When B on Al's site next to Mg on Al's site in wurtzite AlN in P63mc (charge -1, C1 symmetry) is calculated with PBEsol at r2SCAN's lattice, the bond length B-N (the shortest at the defect) is 1.587 Å.
When the point defect B(i) in c-BN (charge state -1, Cs symmetry, close to C2v) is calculated with RPBE at r2SCAN's lattice, the bond length B-N (at the defect) is 1.326 Å.
When B on Mg's site next to N on O's site in MgO in Fm-3m (charge 0, Cs symmetry) is calculated with PBEsol at r2SCAN's lattice, the bond length B-N (at the defect) is 1.418 Å.